Calculated properties

[r2SCAN] (0001)-oriented trigonal Co2Si3 surface (P-3m1, #164), 4.6 Å slab (remark: doubtful: a missing or small moment may come from starting with too little spin, or none): surface energy = 1.63 J/m²
[PBEsol] hexagonal LaH3O3 (P63/m, #176): volume = 9.9 Å³ per atom
[r2SCAN] Pd2Al (I4/mmm), (001) surface, 14.8 Å film (remark: doubtful): density of states within about 0.2 eV of the Fermi level = 0.347 states/eV per atom
[r2SCAN+D4] Sr4N2HBr (R-3m), C substituting for N, 1 in 8: computed widest gap near the Fermi level = 0.865 eV, computed gap between filled and empty levels = 0.638 eV